DFT results

## K₂TaBiO₆ [P4/mmm, tetragonal]
PET-MAD-S 1.6 (machine-learned potential) results
volume: 14 Å³/atom

## InAlAs2 [P3m1]
DFT (r2SCAN) results
volume: 26 Å³/atom

## Nb3Ru2Al3 [Pmm2]
revTPSS results
volume: 16 Å³/atom

## RbAlPBr [Cc]
DFT (PBEsol) results
volume: 31 Å³/atom

## NaLaBiI [P4/mmm, tetragonal]
DFT (r2SCAN) results
volume: 36 Å³/atom

## GaIn3As4 [R3m]
DFT (LDA) results
volume: 26 Å³/atom

## YScGaN3 [I4mm]
revPBE results
volume: 13 Å³/atom

## KMnBi [P4/nmm]
DFT (r2SCAN) results
volume: 31 Å³/atom

## Cu2AuGa [Fm-3m]
PET-OMat-S (machine-learned potential) results
volume: 14 Å³/atom

## Sn₂GeSi [P4̄m2, tetragonal]
PET-OMat-S (machine-learned potential) results
volume: 29 Å³/atom

## zinc silicon nitride (ZnSiN₂) [R3m, rhombohedral]
MACE-MPA-0 (machine-learned potential) results
volume: 11 Å³/atom

## RuCoIrSi₆ [I4mm, tetragonal]
DFT (PBE) results
volume: 15 Å³/atom